Calculated properties

Cd3HgS3Se (Cm), (010) surface, 6.3 Å film by hybrid DFT (HSE06) → E_vac − E_CBM 3.86 eV
AsGa3In2Sb4(010) (Imm2, No. 44), 8.8 Å film by r2SCAN+D4 → E_vac − E_CBM 4.18 eV
SrAc2S2H4 (I4/mmm), (100) surface, 6.2 Å film by vdW-DF-cx → E_vac − E_CBM 3.01 eV
CsVSe2 (C2/c), (001) surface, 10.6 Å film by DFT (PBEsol) → E_vac − E_CBM 3.66 eV
CdSn4Se5 (I4/m), (100) surface, 9.3 Å film by DFT (PBEsol) → E_vac − E_CBM 3.88 eV
laurionite-type HIOPb(010), 4.2 Å film by sX-LDA → E_vac − E_CBM 2.86 eV
Br2LiRb(001) (P4/nmm, No. 129), 9.6 Å film by DFT (PBEsol) → E_vac − E_CBM 1.82 eV
GaAl2AsSb2 (Cm), (010) surface, 6.4 Å film by WC → E_vac − E_CBM 4.87 eV
GaInTe3(100) (C2, No. 5), 6.4 Å film by DFT (r2SCAN) → E_vac − E_CBM 4.76 eV
CuGaO4Sn2(100) (C2/m, No. 12), 16.9 Å film by DFT-LDA → E_vac − E_CBM 3.45 eV
Rb4SSe(11-20) (R-3m, No. 166), 8.3 Å film by DFT (PBEsol) → E_vac − E_CBM 1.83 eV
AlGe2LaTi(100) (I-4m2, No. 119), 4.1 Å film by DFT (r2SCAN) → E_vac − E_CBM 4.18 eV
As2Ga4InSb3(100) (I-4m2, No. 119), 8.5 Å film by DFT (PBEsol) → E_vac − E_CBM 4.19 eV
KSnH (P21/m), (010) surface, 11.4 Å film by DFT (PBEsol) → E_vac − E_CBM 2.67 eV
SiTe3Y (P-31m, No. 162), 2D sheet, 3 layers by optB88-vdW → E_vac − E_CBM 4.84 eV
S3Sr(100) (Aea2, No. 41), 6.7 Å film by DFT-LDA → E_vac − E_CBM 3.83 eV